First-principles data

rev-vdW-DF2 gives TiCpCl adsorbed on Si-terminated C49-TiSi2(021) (axes a < c < b) (remark: the surface itself rearranges) a nearest surface Si distance from adsorbate Ti of 2.44 angstrom, a nearest-neighbor distance from adsorbate Ti to surface Ti of 3.33 angstrom, a nearest surface Ti distance from adsorbate Cl of 2.58 angstrom, a d_max(Ti-C) within the adsorbate of 2.37 angstrom, a C-C bond length of the adsorbed species of 1.42 angstrom and a titanium–chlorine bond length in the adsorbate of 2.33 angstrom.
r2SCAN+rVV10 gives TiCl4 on clean CoSi2(111) with a Si-Co-Si trilayer termination (coverage 0.91 × 10¹⁴ cm⁻², molecular state) (remark: at best metastable, as a reacted form is lower in r2SCAN+rVV10) a minimum Ti-Si distance between adsorbate Ti and surface Si of 2.89 angstrom, a minimum Ti-Co distance between adsorbate Ti and surface Co of 2.43 angstrom, a minimum Cl-Si distance between adsorbate Cl and surface Si of 2.25 angstrom and a largest adsorption-induced change in Ti-Cl bond length of 0.299 angstrom.
rev-vdW-DF2 predicts that Ti(N(CH3)2)2Cp adsorbed on Si-terminated TiSi(210) (axes b < c < a) has a nearest surface Si distance from adsorbate Ti of 2.66 angstrom, a nearest-neighbor distance from adsorbate Ti to surface Ti of 3.22 angstrom, a nearest surface Ti distance from adsorbate N of 2.13 angstrom, a d_max(Ti-N) within the adsorbate of 2.25 angstrom, a d_max(C-N) within the adsorbate of 1.49 angstrom and a d_max(Ti-C) within the adsorbate of 2.42 angstrom.